Computed values

* Al3 Pd2 (space group P-3m1), D5_13, shear on the (11-20) plane in the [0001] direction, remaining stresses relaxed to zero: DFT-r2SCAN (remark: not checked against measurements; the indices depend on the axes' setting, which may be turned 180° about c from the usual one) engineering shear strain at the peak stress 17.5 %
* alpha-Al2O3, Fe in an interstitial position, charge state +1, 3 unpaired electrons, free-carrier scattering neglected, defect concentration 1 × 10²⁰ cm⁻³, directionally averaged: PBEsol (partly with r²SCAN force constants) + T-matrix and Boltzmann transport (remark: the same calculation in r2SCAN missed its lab check on dopants that give free carriers; the defect's scattering is probably a little low; leaves out scattering by the defect's spin or reorientation; sensitive to a small gap between the defect's levels) reduction of the lattice thermal conductivity at 300 K 28 %, added thermal resistivity at 300 K 11 m K/kW
* HCOOH* → HCOO* + H* on acac-precovered Mo(110) (2.3 acac/nm²), 1.75 nm² cell, acac: acetylacetonate: rev-vdW-DF2 (remark: this method missed its lab check on clean surfaces' barriers; the layer has a lower arrangement that the search missed; any barrier to entering the layer is left out) energy of the transition state relative to the gas-phase reactant -0.83 eV
* hydroxylated m-HfO2(001) at a bridging OH coverage of 7.6 nm⁻², Hf atom (bonded to 3 N and 2 C, and to 2 O of the surface) of intact adsorbed HfCp(NMe2)3, at a coverage of 0.95/nm²: r²SCAN ΔSCF on r²SCAN+rVV10 geometries (remark: its lab check passed, but had no case like this; partly dissociated, with a bond stretched by over 18%; at best metastable, as a reacted form is lower; less sure for a transition metal in a compound) core-level Hf 4f7/2 binding-energy shift (relative to the substrate's own line) -0.69 eV, initial-state part of the Hf 4f7/2 shift (relative to the substrate's own line) -0.55 eV, final-state (screening) part of the Hf 4f7/2 shift (relative to the substrate's own line) -0.14 eV